Calculated properties

compound & symmetry & method & result \\
\hline
RaSrN4 & C2 & r2SCAN meta-GGA & resistivity times mean free path along worst axis 318 ×10⁻¹⁶ Ω m² \\
intermetallic SrCu2GaAl2 & Cmcm, No. 63 & r2SCAN meta-GGA & resistivity times mean free path along worst axis 86.7 ×10⁻¹⁶ Ω m² \\
intermetallic Ba8RhPt2Ag & P2/m, No. 10 & r2SCAN meta-GGA & resistivity times mean free path along worst axis 94.7 ×10⁻¹⁶ Ω m² \\
intermetallic Pd8AuZn2 & C2/m, No. 12 & r2SCAN meta-GGA & resistivity times mean free path along worst axis 15.7 ×10⁻¹⁶ Ω m² \\
intermetallic Mg3PtAg2 & P-3m1, No. 164 & r2SCAN meta-GGA & resistivity times mean free path along worst axis 11.0 ×10⁻¹⁶ Ω m² \\
Ba6Ge2ON & P2_1/c, No. 14 & r2SCAN+rVV10 & resistivity times mean free path along worst axis 38.4 ×10⁻¹⁶ Ω m² \\
MgIrB (magnesium iridium boride) & P6_222, No. 180 & r2SCAN meta-GGA & resistivity times mean free path along worst axis 40.2 ×10⁻¹⁶ Ω m² \\
LaY2MgO (lanthanum yttrium magnesium oxide) & P4/mmm, No. 123 & r2SCAN meta-GGA & resistivity times mean free path along worst axis 17.0 ×10⁻¹⁶ Ω m² \\
Y2Zn5Al3 & P-4m2 & r2SCAN meta-GGA & resistivity times mean free path along worst axis 16.6 ×10⁻¹⁶ Ω m² \\
Zr2BiP (zirconium bismuth phosphide) & P6_3/mmc, No. 194 & r2SCAN meta-GGA & resistivity times mean free path along worst axis 47.4 ×10⁻¹⁶ Ω m² \\
La3Zn3Si2 & Cmcm & r2SCAN meta-GGA & resistivity times mean free path along worst axis 54.3 ×10⁻¹⁶ Ω m² \\
Fe4AlGe & Pmc21 & r2SCAN meta-GGA & resistivity times mean free path along worst axis 16.7 ×10⁻¹⁶ Ω m²; spin polarisation of current 66 % \\